| formula | symmetry | case | functional | remark | result |
|---|---|---|---|---|---|
| Ga₅P₂As₃ | No. 44 | ε = +2% along [010], all other strain components zero | PBEsol | - | energy relative to the unstrained cell 3.635 meV/atom; uniaxial stress, positive in tension 2.807 GPa |
| Y₃SiN₄Br | No. 215 | +3% [110]/[001] shear strain | PBE | - | energy relative to the unstrained cell 2.317 meV/atom; shear stress 1.533 GPa |
| Pt7PdGeSi7 | Pm | +1.5% uniaxial strain along [001], other dimensions held | SevenNet-0 (machine-learned potential) | - | energy relative to the unstrained cell 2.418 meV/atom; uniaxial stress, positive in tension 3.272 GPa |
| MoW₂Si₆ | No. 12 | (001) plane strained biaxially by +1% | MACE-MPA-0 (machine-learned potential) | - | energy relative to the unstrained cell 4.973 meV/atom; mean in-plane stress, positive in tension 5.801 GPa |
| Fe₂O₃ | No. 167 | (0001) plane strained biaxially by -4.5% | MACE-MPA-0 (machine-learned potential) | - | energy relative to the unstrained cell 40.31 meV/atom; mean in-plane stress, positive in tension -13.24 GPa |
| InAl₃ | No. 139 | (001) plane strained biaxially by +1% | PET-OMat-S (machine-learned potential) | - | energy relative to the unstrained cell 0.771 meV/atom; mean in-plane stress, positive in tension 0.612 GPa |
| WMoSe3Te | - | sheet, -0.75% uniaxial strain in its plane, at right angles to a shortest lattice vector | PET-OMAD-S+D3(BJ) (machine-learned potential) | - | energy relative to the unstrained cell 0.589 meV/atom; uniaxial stress, positive in tension -0.816 N/m |
| double perovskite FeCrLa₂O₆ | No. 148 | uniaxially strained by -3% along [11̄00] | MACE-MPA-0+D3(BJ) (machine-learned potential) | - | energy relative to the unstrained cell 0.950 meV/atom; uniaxial stress, positive in tension -2.222 GPa |
| W₂Te₃S | - | two-dimensional structure, under an in-plane biaxial strain of +1.5% | PBEsol | - | energy relative to the unstrained cell 5.370 meV/atom; mean in-plane stress, positive in tension 1.787 N/m |
| SnTiS₄ | No. 156 | (0001) plane strained biaxially by -2% | PBE+D3(BJ) | - | energy relative to the unstrained cell 9.173 meV/atom; mean in-plane stress, positive in tension -3.551 GPa |
| NiCo₄Fe₅ | No. 166 | (0001) plane strained biaxially by +0.75% | EAM (force field) | - | energy relative to the unstrained cell 1.503 meV/atom; mean in-plane stress, positive in tension 2.780 GPa |
| Ta₂O₅ | No. 59 | (001) plane strained biaxially by +2.25% | r²SCAN | doubtful: it includes the strain energy of another functional's geometry | energy relative to the unstrained cell 17.20 meV/atom |